Al2Cu2Zr (I4/mmm)
functional: r2SCAN
L*: 78
a* (CIELAB colour): 2
CIELAB b* (+ yellow, − blue): 4
C* (CIELAB color): 4

Gd3RhAl3Ge2 (P-62m)
functional: r2SCAN
average Bader charge of Gd: 1.44 e
average Bader charge of Rh: -3.22 e
average Bader charge of Al: 1.01 e
average Bader charge of Ge: -2.06 e